DFT results

formula; symmetry; method; result
ScAgBaSe3; Cmcm; r2SCAN+rVV10; "mean Ag on-site force constant 81 N/m; mean Ba on-site force constant 62 N/m; mean Sc on-site force constant 75 N/m; mean Se on-site force constant 96 N/m"
Mg3TeSe2; Cc; r2SCAN+rVV10; "mean Mg on-site force constant 92 N/m; mean Te on-site force constant 102 N/m; mean Se on-site force constant 108 N/m"